Simulation summary

| Crystal | Symmetry | Theory | Result | expt. |
|---|---|---|---|---|
| Fe1 O3 Zr1 | R-3 | r²SCAN+rVV10 | theoretical density 5.58 g/cc; energy relative to the most stable decomposition products 178 meV/atom; cohesive energy 6.58 eV/atom | - |
| η-TiNi3 | - | DFT-r2SCAN | theoretical density 8.17 g/cc; energy relative to the most stable decomposition products -117 meV/atom; cohesive energy 5.13 eV/atom; D(E_F) 0.17 per eV per atom | - |
| K1 Na3 O4 Si1 | P-1 | DFT-r2SCAN | theoretical density 2.79 g/cc; energy relative to the most stable decomposition products 8 meV/atom; cohesive energy 4.49 eV/atom | - |
| HBO2 (metaboric acid) | Pna21 | r²SCAN+rVV10 | theoretical density 2.70 g/cc; energy relative to the most stable decomposition products 22 meV/atom; cohesive energy 5.60 eV/atom | HBO2 (cubic, P-43n): density = 2.487 g/cm³ (single crystal) |